Au6Zn in R-3m, rhombohedral / r²SCAN / formation enthalpy: 0.0 eV/atom
InTe in R3m, rhombohedral / r2SCAN+rVV10 / C11: 57.3 GPa / C12: 18.1 GPa / C13: 10.8 GPa / C33: 27.6 GPa / C44: 9.6 GPa / C14: 2.7 GPa
PtSc4 in I4/m, tetragonal / r²SCAN / DOS at the Fermi level (SOC included): 0.53 per eV per atom / binding energy per atom relative to free atoms (SOC included): 4.78 eV/atom
Bi2O5Zn in Pbca, orthorhombic / r2SCAN shifted to the HSE06 gap / theoretical onset–gap separation (E_onset − E_gap): 0.43 eV / photon energy hν at the 10 per micron onset of direct absorption: 2.53 eV / coefficient of direct absorption for 589 nm light: 2.0 per μm / η_max of an ideal 0.5 μm thick solar cell (direct transitions only): 19.8 %